Computed values

r²SCAN+rVV10 with HSE06 band edges run on Ba2ZnSb2 (Ibam, orthorhombic), zinc on the antimony site (Zn_Sb) finished: zero-phonon energy for hole capture at a centre of charge 0 = 0.46 eV, Franck-Condon shift d_FC for capture of a hole by a center of charge 0 = 0.24 eV, mean phonon energy of the q → q + 1 hole-capture transition with q = 0 = 11 meV, lower bound on the HR factor for hole capture at charge 0 = 21.4, crossing-point barrier for nonradiative multiphonon hole capture by the center in charge state 0 = 0.05 eV
r²SCAN with HSE06 band edges run on β-RbNdMo2O8, oxygen self-interstitial (O_i) finished: zero-phonon energy for hole capture at a centre of charge -2 = 2.82 eV, Franck-Condon shift d_FC for capture of a hole by a center of charge -2 = 1.14 eV, mean phonon energy of the q → q + 1 hole-capture transition with q = -2 = 42 meV, lower bound on the HR factor for hole capture at charge -2 = 27.3, crossing-point barrier for nonradiative multiphonon hole capture by the center in charge state -2 = 0.62 eV, emission peak energy for radiative hole capture in charge state -2 = 1.68 eV